optB88-vdW gives a (001)-oriented surface of titanium telluride Ti5Te4 (I4/m, tetragonal) (3.7 Å film) a VBM depth below vacuum of 4.14 eV.
r²SCAN predicts that the (100) surface of Cd2SSe (P4/nmm) (4.0 Å film) has a VBM depth below vacuum of 5.39 eV.
PBEsol+D3(BJ) gives a sheet of Ga4TeSe3 (P2/m) (1 layer) (remark: doubtful) a VBM depth below vacuum of 5.32 eV.
r²SCAN predicts that the (11-20) surface of BaMgC2O6 (R-3m) (7.5 Å film) has a VBM depth below vacuum of 6.75 eV.
PBE predicts that a (11-20)-oriented surface of ordered In0.25Al0.75N (P3m1, trigonal) (6.4 Å film) has a VBM depth below vacuum of 5.52 eV.
rev-vdW-DF2 gives the (010) surface of LiSbSe2 (P21/m) (14.4 Å film) a VBM depth below vacuum of 5.18 eV.
PBEsol predicts that the (11-20) surface of CuInO2 (R3m) (3.5 Å film) has a VBM depth below vacuum of 5.27 eV.
PBE gives a nanosheet of S1 Se5 Ti3 a VBM depth below vacuum of 6.20 eV.
PBE predicts that the (11-20) surface of Ti2Pt2GeSi (R3m) (8.3 Å film) has a VBM depth below vacuum of 4.06 eV.
PBEsol predicts that the (100) surface of RbGeCl3 (P21/m) (10.9 Å film) has a VBM depth below vacuum of 5.88 eV.
LDA gives a sheet of WMo2S6 a VBM depth below vacuum of 6.06 eV.
HSEsol gives a (001)-oriented surface of B1 PbS (5.9 Å film) a VBM depth below vacuum of 4.86 eV. As measured, PbS (Fm-3m) has an ionisation energy of 5 eV (photoemission threshold).
HSE06@PBE gives a nanosheet of ordered CdI1.5Cl0.5 (R-3m, rhombohedral) (1 layer) a VBM depth below vacuum of 6.89 eV.
HSE06@PBE predicts that the (010) surface of InAlP2 (Pmc21) (20.8 Å film) (remark: doubtful: the step to a band edge, which was taken from another method's bands, may not hold here) has a VBM depth below vacuum of 5.75 eV.
r²SCAN predicts that a (10-11)-oriented surface of beryllium fluoride BeF2 (P6_222, hexagonal) (13.3 Å film) has a VBM depth below vacuum of 9.34 eV.
PBE gives a neutral S-on-Se antisite (site 1 of 3) in a sheet of Sb4SSe5 (20-atom cell) a VBM depth below vacuum of 5.51 eV.